Calculated properties

Crystal & Theory & Remark & Log10 of the reaction probability per collision (100 °C, high-pressure limit) & Log10 of the reaction probability per collision (200 °C, high-pressure limit) & Log10 of the reaction probability per collision (300 °C, high-pressure limit) & Log10 of the reaction probability per collision (400 °C, high-pressure limit) \\
\hline
gas-phase reaction Al(C2H5)I2 + HI → AlI3 + C2H6 & transition-state theory with Eckart tunneling on ωB97M-V//ωB97X-D3(BJ) & this method missed its lab check on rates & -7.6 & -7.0 & -6.5 & -6.2 \\
the gas-phase protolysis SiHCl2F + HF → SiHClF2 + HCl & transition-state theory with Eckart tunneling on ωB97M-V//ωB97X-D3(BJ) & this method missed its lab check on rates & -18.2 & -15.2 & -13.3 & -11.9 \\